DFT results

Calculations on anatase HfO2(001) (space group I41/amd) (film thickness 5.2 Å) with DFT (PBE) yield an electron affinity of 2.0 eV. Experiment gives HfO2 (phase not stated) an electron affinity of 2.5 eV.
Calculations on a free-standing 2D crystal of Si3H (Br-terminated in place of the outermost H) with DFT-LDA yield an electron affinity of 4.8 eV.
Calculations on Fe incorporated on the Ga sublattice (site 2 of 2) in trigonal Ga2InN3 (space group P3m1) (1 in every 8 substituted) with DFT-LDA yield a lattice constant a of 3.264 Å, a c of 8.060 Å, a doped-site bond distance d_avg, averaged over the 4 nearest neighbours of 1.957 Å and a relative change in mean atomic volume of 0.032 %.
Calculations on a free-standing 2D crystal of Sn2SeS3 with HSE06@PBE yield an electron affinity of 5.1 eV.